hexagonal Mg$_{2}$Mn$_{3}$O$_{8}$ [P6$_{3}$mc]
functional: r2SCAN+U shifted to the HSE06 gap
ordinary index n$_{o}$ at 589 nm (E ⊥ c): 2.42
refractive index n in the crystallographic c direction at λ = 589 nm: 2.17

trigonal Cs$_{4}$Cu$_{6}$S$_{5}$ [P31m]
functional: r2SCAN+rVV10 shifted to the HSE06 gap
ordinary index n$_{o}$ at 589 nm (E ⊥ c): 2.21
refractive index n in the crystallographic c direction at λ = 589 nm: 2.02